Within GGA-PBEsol, B2 VFe (-1% isotropic strain within the (001) plane) is found to have a density of states within about 0.2 eV of the Fermi energy of 1.338 states/eV per atom, a mean carrier speed at the Fermi energy of 2.779 10⁵ m/s, a spin polarization near the Fermi level of 61.76 %, a maximum site-projected spin moment of 0.893 Bohr magnetons, an E$_{strain}$ of 1.374 meV per atom and an average in-plane stress (tensile positive) of -1.999 GPa. In the lab, unstrained VFe (CsCl type, ordered, Pm-3m) shows an ordered moment of 1.14 μB (for Fe, approximate, derived from sublattice moments of 80% ordered sample).